Calculated properties

According to LAK on r²SCAN geometries, an O atom (bonded to 3 Ga; 3.68 Å from the defect) (the higher in coupling of 2 such) at an O vacancy holding two H (charge 0; as two H on metals; the missing O was bonded to 3 Ga; nearest metals Ga at 1.9 Å, Ga at 2.2 Å, Ga at 2.6 Å, Ga at 2.7 Å and Ga at 2.9 Å) in amorphous Ga2O3 (remark: such values missed their lab check; a learned potential made the glass) has an electric quadrupole coupling constant C_Q of the O-17 nucleus of 6.60 MHz.